## unmodified iridium (111), ordered monolayer of the thiol C11H24S (R-SH → RS* + ½ H2, R = undecyl), 3.93 molecules per nm², 1 per cell
BEEF-vdW on rev-vdW-DF2 geometries results
remark: this kind of calculation missed its lab check; such changes were mostly too negative
work-function modification Δϕ due to the coating: -1.80 eV

## clean RuAl(110) surface, ordered monolayer of the sulfonic acid C12H26O3S (R-SO3H → RSO3* + ½ H2, R = dodecyl), 3.19 molecules per nm², 2 per cell
r2SCAN+rVV10 on rev-vdW-DF2 geometries results
remark: this kind of calculation missed its lab check; r2SCAN+rVV10's magnetism here may be an artefact; such changes were mostly too negative
work-function modification Δϕ due to the coating: -0.85 eV